Computed values

At the transition-state theory on HSE06-D3(BJ)//r2SCAN+rVV10 level, tricarbonyl(1,3-cyclohexadiene)ruthenium adsorbed on a full inhibitor layer of trimethoxy(propyl)silane (bound by Si(nPr)(OMe)3 + H* → SiC5H13O2* + CH4O; 2.8 per nm²) on a-SiO₂ with a surface OH coverage of 4.1 per nm² (at a gas pressure of 10 Pa, in a 1.45 nm² simulation cell) (remark: not checked against measurements; one patch of a glass that a learned potential made; the slab has a lower form; with estimated vibrations) shows a log10 of the equilibrium fractional coverage by the intact molecule at 250 °C, ignoring reactions of -9.3.